First-principles data

1. Cl2 on hydroxylated wurtzite ZnO (10-10) with 3.0 on-top OH, 3.0 bridging OH and 3.0 co-adsorbed H2O molecules per nm², non-dissociative adsorption, θ = 0.75 nm⁻²: r²SCAN+rVV10 (remark: not checked against measurements) adsorption energy (negative if bound) -0.51 eV
2. MoF6 adsorbed on hydroxylated m-HfO2(-111), 2.3 terminal + 2.3 bridging OH nm⁻², non-dissociative adsorption, θ = 0.76 nm⁻²: rev-vdW-DF2//r²SCAN+rVV10 (remark: not checked against measurements; partly dissociated, with a bond stretched by over 18%) adsorption energy (negative if bound) -2.04 eV
3. aniline adsorbed on β-Si3N4(0001) with 6.0 NH2 and 6.0 NH per nm², non-dissociative adsorption, θ = 0.67 nm⁻²: RPBE-D3//r²SCAN+rVV10 (remark: not checked against measurements) adsorption energy (negative if bound) -0.69 eV
4. SiH2F2* on Ir(211): RPBE//rev-vdW-DF2 (remark: the same calculation in rev-vdW-DF2 missed its lab check; some starts fell apart, so it may be short-lived) adsorption energy E_ads (negative = bound) 0.17 eV, formation energy E_f with respect to gaseous HF, SiH4 and H2 -2.04 eV
5. Mo(C6H6)2 on non-crystalline SiO2 with 2.1 O–SiMe3 and 2.1 OH per nm², non-dissociative adsorption, θ = 0.69 nm⁻²: r²SCAN+rVV10 in VASP (remark: not checked against measurements; one small patch, and a learned potential made the glass; the surface is metastable, as it has a lower form) adsorption energy (negative if bound) -0.91 eV
6. BCl3 on TiN(111) with θ(O) = 1 ML in the next N lattice positions and θ(H) = 1/3 ML on top of the O, non-dissociative adsorption, θ = 1.08 nm⁻²: rev-vdW-DF2 (remark: not checked against measurements; an idealized termination) adsorption energy (negative if bound) -1.22 eV
7. ZrCp(NMe2)3 adsorbed on bare Ti(0001), non-dissociative adsorption, θ = 0.84 nm⁻²: r²SCAN+rVV10 (remark: this method missed its lab check; the slab's magnetism is unchecked; the slab's magnetism is probably much exaggerated; at best metastable, as a reacted form is lower in r2SCAN+rVV10) adsorption energy (negative if bound) -3.18 eV
8. adsorbed C2H2 on Rh(111) with preadsorbed CHC at 3.0 per nm², supercell area of 1.01 nm²: RPBE//rev-vdW-DF2 (remark: the same calculation in rev-vdW-DF2 missed its lab check on clean surfaces) adsorption energy E_ads (negative = bound) -1.88 eV, change in adsorption energy relative to the clean surface (positive = weaker binding) 0.22 eV
9. HNMe2 adsorbed on bare Mo(110), coverage 0.89 per nm², intact: vdW-DF2 (remark: the same calculation in r2SCAN+rVV10 missed its lab check) adsorption energy (negative if bound) -1.00 eV
10. C2H4 on Al/Co-terminated CoAl(110): rev-vdW-DF2 (remark: this method missed its lab check) adsorption energy E_ads (negative = bound) -1.40 eV, E_f (vs. CH4(g), H2(g)) 0.96 eV
11. Si(nPr)Cl3 adsorbed on hydroxylated monoclinic ZrO2(-111), with 4.5 bridging OH per nm², coverage 0.75 per nm², intact: RPBE-D3//r²SCAN+rVV10 (remark: not checked against measurements; partly dissociated, with a bond stretched by over 18%; at best metastable, as a reacted form is lower in r2SCAN+rVV10; a bond of the surface opens) adsorption energy (negative if bound) -1.38 eV
12. HCl on C(111):H (diamond, one H per topmost C), non-dissociative adsorption, θ = 1.14 nm⁻²: RPA+rSE@PBEsol//r²SCAN+rVV10 (remark: not checked against measurements) adsorption energy (negative if bound) -0.12 eV
13. BMe3 adsorbed on Si0.5Ge0.5(100)-(2×1), with one H on each dimer atom, non-dissociative adsorption, θ = 0.82 nm⁻²: HSE06-D3//r²SCAN+rVV10 (remark: not checked against measurements; one random arrangement of the alloy) adsorption energy (negative if bound) -0.38 eV
14. Zr(NMe2)4 adsorbed on Si(100)-(2×1), with one H on each dimer atom, coverage 0.85 per nm², intact: r²SCAN+rVV10 (remark: not checked against measurements) adsorption energy (negative if bound) -0.67 eV
15. adsorbed SiH2Cl2 on the Ni-terminated (100) surface of δ-Ni2Si (axis convention b < a < c): r²SCAN+rVV10//rev-vdW-DF2 (remark: the same calculation in rev-vdW-DF2 missed its lab check) adsorption energy E_ads (negative = bound) -2.15 eV, formation energy E_f with respect to gaseous HCl, SiH4 and H2 -3.82 eV
16. adsorbed SiCl4 on clean In0.5Ga0.5As(110), non-dissociative adsorption, θ = 0.69 nm⁻²: r²SCAN+rVV10 (remark: this method missed its lab check; the alloy is an ordered stand-in; at best metastable, as a reacted form is lower in r2SCAN+rVV10) adsorption energy (negative if bound) -0.50 eV
17. CoF2* on Co(0001): r²SCAN+rVV10//rev-vdW-DF2 (remark: the same calculation in rev-vdW-DF2 missed its lab check) adsorption energy E_ads (negative = bound) -2.68 eV, E_f [reference phases: Co(s), HF(g), H2(g)] -0.75 eV
18. isobutene adsorbed on bare Cu(111), non-dissociative adsorption, θ = 1.14 nm⁻²: rev-vdW-DF2 (remark: the same calculation in r2SCAN+rVV10 missed its lab check) adsorption energy (negative if bound) -0.52 eV
19. adsorbed C2H4 on Si-terminated Mo5Si3(110): rev-vdW-DF2 (remark: this method missed its lab check) adsorption energy E_ads (negative = bound) -1.45 eV, E_f (vs. CH4(g), H2(g)) 0.91 eV
20. CH3CCH on β-Mo2N(001) with both Mo and N atoms in the terminating layer: r²SCAN+rVV10//rev-vdW-DF2 (remark: the same calculation in rev-vdW-DF2 missed its lab check) adsorption energy E_ads (negative = bound) -3.00 eV, E_f (vs. CH4(g), H2(g)) 2.30 eV
21. H2S on clean α-MoO3(010), non-dissociative adsorption, θ = 0.77 nm⁻²: RPBE-D3//r²SCAN+rVV10 (remark: not checked against measurements) adsorption energy (negative if bound) -0.19 eV
22. AsH3 adsorbed on bare Ge(100), with buckled dimers (p(2×2)), coverage 0.78 per nm², intact: rev-vdW-DF2//r²SCAN+rVV10 (remark: the same calculation in r2SCAN+rVV10 missed its lab check; at best metastable, as a reacted form is lower in r2SCAN+rVV10) adsorption energy (negative if bound) -0.62 eV
23. NiCp2 adsorbed on bare W(110), non-dissociative adsorption, θ = 0.88 nm⁻²: r²SCAN+rVV10 (remark: this method missed its lab check; partly dissociated, with a bond stretched by over 18%) adsorption energy (negative if bound) -5.28 eV
24. TiF4 adsorbed on Si-terminated C49-TiSi2(021) (axes a < c < b): rev-vdW-DF2 (remark: this method missed its lab check) adsorption energy E_ads (negative = bound) -0.27 eV, E_f [reference phases: Ti(s), HF(g), H2(g)] -5.97 eV